Calculated properties

harmonic transition-state theory on rev-vdW-DF2 gives the bond-breaking step that turns adsorbed Ti(NH)Br3 into adsorbed Ti(NH)Br2 plus bromine adatom on N/Ti-terminated TiN(100) (remark: this method missed its lab check on barriers) a log₁₀ of the forward rate constant kf (s⁻¹) at 200 °C of 6.0, a log₁₀ of the forward rate constant kf (s⁻¹) at 300 °C of 7.2, a log₁₀ of the forward rate constant kf (s⁻¹) at 400 °C of 8.0 and a common logarithm of the rate constant of the back reaction in s⁻¹ per site, at 300 °C and unit coverages of 10.2.